1. platinum diiodide (PtI2) (#58), temperature: 300, doping: 18: scattering in proportion to the density of states in r2SCAN Seebeck coefficient with 10¹⁸ electrons per cm³ at 300 K, with scattering in proportion to the density of states -683 μV/K, Seebeck coefficient with 10¹⁸ holes per cm³ at 300 K, with scattering in proportion to the density of states 582 μV/K